Calculated properties

ordered Sn0.5Ge2.5Pb2 (space group Imm2, No. 44)
functional: SCAN
density of states within about 0.2 eV of the Fermi level: 0.145 states/eV per atom

AlVC2 (aluminum vanadium carbide) (space group P3m1, No. 156)
functional: DFT-LDA
density of states within about 0.2 eV of the Fermi level: 0.272 states/eV per atom

Co6Al2C (cobalt aluminum carbide) (space group P4/mmm, No. 123)
functional: DFT (PBEsol)
density of states within about 0.2 eV of the Fermi level: 1.002 states/eV per atom
spin polarisation near the Fermi level: -64.52 %
largest spin moment on one atom: 1.051 μB

Zr4WC5 (space group R-3m), +2% biaxial strain in the (0001) plane, other dimensions held
functional: LAK
density of states within about 0.2 eV of the Fermi level: 0.205 states/eV per atom

Hg2BiCl (mercury bismuth chloride) (space group R3m, No. 160)
functional: DFT (PBE)
density of states within about 0.2 eV of the Fermi level: 0.202 states/eV per atom

intermetallic NbW2Mo2 (space group Fmmm, No. 69), +1% [100] uniaxial strain
functional: DFT (PBE)
density of states within about 0.2 eV of the Fermi level: 0.491 states/eV per atom
energy relative to the unstrained cell: 1.631 meV/atom
uniaxial stress, positive in tension: 3.479 GPa

WHfS4 (tungsten hafnium sulfide) (space group P-6m2, No. 187)
functional: r²SCAN+D3(BJ)
density of states within about 0.2 eV of the Fermi level: 0.201 states/eV per atom

ZrHfSiGe (space group Pm), on the lattice of ZrTiSiGe
functional: RPBE
density of states within about 0.2 eV of the Fermi level: 0.212 states/eV per atom

YPt2Si2 (yttrium platinum silicide) (space group I4/mmm, No. 139)
functional: DFT (PBEsol)
density of states within about 0.2 eV of the Fermi level: 0.583 states/eV per atom

TaSbSe5 (space group I4mm, No. 107), pressurized to 20 GPa
functional: optB88-vdW
density of states within about 0.2 eV of the Fermi level: 0.555 states/eV per atom

ordered W0.5Mo0.5Co3 (space group P-6m2, No. 187), +0.8% biaxial strain parallel to (11-20)
functional: DFT (PBE)
density of states within about 0.2 eV of the Fermi level: 0.728 states/eV per atom
spin polarisation near the Fermi level: -13.71 %
largest spin moment on one atom: 0.399 μB
energy relative to the unstrained cell: 2.270 meV/atom
mean in-plane stress, positive in tension: 4.104 GPa

intermetallic PdFeCo3Ni3 (space group P4mm, No. 99)
functional: DFT (PBEsol)
density of states within about 0.2 eV of the Fermi level: 1.183 states/eV per atom
spin polarisation near the Fermi level: -70.69 %
largest spin moment on one atom: 2.700 μB

CrMoN2 (chromium molybdenum nitride) (space group P-3m1, No. 164), under biaxial strain of -2.25% in the (11-20) plane, other dimensions fixed
functional: optB88-vdW
remark: doubtful
density of states within about 0.2 eV of the Fermi level: 0.636 states/eV per atom
mean Fermi velocity: 4.551 10⁵ m/s

rhombohedral Sb (space group R-3m), -3% biaxial strain in the (10-10) plane, other dimensions held
functional: r2SCAN meta-GGA
remark: doubtful
density of states within about 0.2 eV of the Fermi level: 0.084 states/eV per atom

intermetallic Cd2PdIn (space group F-43m, No. 216), using the Mg2PdIn cell parameters
functional: WC
density of states within about 0.2 eV of the Fermi level: 0.238 states/eV per atom
mean Fermi velocity: 12.36 10⁵ m/s

ZrRu3Si2Ge2 (space group Pm, No. 6), using the ZrPt3Si2Ge2 cell parameters
functional: DFT (PBE)
density of states within about 0.2 eV of the Fermi level: 0.610 states/eV per atom

In3Ge (space group Fm-3m)
functional: RPBE
remark: doubtful
density of states within about 0.2 eV of the Fermi level: 0.399 states/eV per atom

LaCo2GeSi (space group I4mm), -0.75% biaxial strain in the (110) plane
functional: revPBE
density of states within about 0.2 eV of the Fermi level: 0.817 states/eV per atom

ThSbSe (space group P4/nmm, No. 129), using the ThSbTe cell parameters
functional: r2SCAN meta-GGA
density of states within about 0.2 eV of the Fermi level: 0.504 states/eV per atom
shear modulus (Hill average): 25.89 GPa
Young's modulus (Hill average): 65.85 GPa
elastic constant C11: 75.49 GPa
elastic constant C12: 32.19 GPa
elastic constant C13: 31.42 GPa

Cd3In (space group Pm-3m), on the lattice of Ag3In
functional: r2SCAN meta-GGA
density of states within about 0.2 eV of the Fermi level: 0.276 states/eV per atom
mean Fermi velocity: 14.77 10⁵ m/s
shear modulus (Hill average): 21.26 GPa
Young's modulus (Hill average): 60.82 GPa
elastic constant C11: 206.6 GPa
elastic constant C12: 114.5 GPa

PbNi3SnS2 (lead nickel tin sulfide) (space group R-3m, No. 166), +1.2% biaxial strain parallel to (0001)
functional: DFT (PBE)
density of states within about 0.2 eV of the Fermi level: 0.521 states/eV per atom
energy relative to the unstrained cell: 1.180 meV/atom
mean in-plane stress, positive in tension: 1.081 GPa

TaNb2C3 (tantalum niobium carbide) (space group Immm, No. 71), -1.5% [001] uniaxial strain
functional: r2SCAN meta-GGA
density of states within about 0.2 eV of the Fermi level: 0.321 states/eV per atom
energy relative to the unstrained cell: 4.074 meV/atom
uniaxial stress, positive in tension: -7.896 GPa

TaNbP8 (space group P4/mmm)
functional: r2SCAN meta-GGA
density of states within about 0.2 eV of the Fermi level: 0.335 states/eV per atom

intermetallic CoAuSn8 (space group C222, No. 21)
functional: DFT-LDA
density of states within about 0.2 eV of the Fermi level: 0.377 states/eV per atom

cubic SrMoO3 (space group Pm-3m)
functional: DFT (PBE)
density of states within about 0.2 eV of the Fermi level: 0.374 states/eV per atom
shear modulus (Hill average): 78.83 GPa
Young's modulus (Hill average): 206.9 GPa
elastic constant C11: 328.3 GPa
elastic constant C12: 111.7 GPa
elastic constant C44: 63.59 GPa
measured: shear modulus = 70 GPa (cubic perovskite)

TiSnTaS6 (titanium tin tantalum sulfide), isolated sheet
functional: DFT (PBEsol)
density of states within about 0.2 eV of the Fermi level: 0.194 states/eV per atom

intermetallic Ag2Cu2Al (space group R3m, No. 160), +1.2% [0001] uniaxial strain
functional: DFT (PBEsol)
remark: doubtful: the k-mesh, or the interpolation on it, may be too coarse
density of states within about 0.2 eV of the Fermi level: 0.280 states/eV per atom

Pt2Ni2SiGe3 (space group Pm), +3.6% uniaxial strain along [010], other dimensions held
functional: DFT (PBEsol)
density of states within about 0.2 eV of the Fermi level: 0.342 states/eV per atom
energy relative to the unstrained cell: 12.26 meV/atom
uniaxial stress, positive in tension: 7.044 GPa

YbSi (ytterbium silicide) (space group Cmcm, No. 63), +1.6% strain along [100], no Poisson relaxation
functional: WC
remark: doubtful: the average over energy may be far from the value at the Fermi level itself, and can even change the other way
density of states within about 0.2 eV of the Fermi level: 2.902 states/eV per atom

Nb2CN (space group P4/mmm, No. 123), +0.5% biaxial strain parallel to (001)
functional: optB88-vdW
density of states within about 0.2 eV of the Fermi level: 0.448 states/eV per atom
mean Fermi velocity: 7.780 10⁵ m/s

Ti4MoN5 (titanium molybdenum nitride) (space group R-3m, No. 166), +1% biaxial strain parallel to (0001)
functional: DFT (PBE)
remark: doubtful
density of states within about 0.2 eV of the Fermi level: 0.450 states/eV per atom
energy relative to the unstrained cell: 3.014 meV/atom

B2 NiAl
functional: DFT (PBE)
density of states within about 0.2 eV of the Fermi level: 0.418 states/eV per atom
mean Fermi velocity: 7.291 10⁵ m/s